Within DFT (r2SCAN), tetragonal AlPt3 (P4/mbm) is found to have a volume of 14.8 A^3/atom.
Ge2Te3 (C2) was studied in DFT (r2SCAN), where its volume equals 36.0 A^3/atom.
As4Se3S3 (Pmc2_1) was studied in HSE06+D3, where its volume equals 21.3 A^3/atom.
Within DFT (r2SCAN), Zr3TiO8 (Fmm2) is found to have a volume of 11.1 A^3/atom.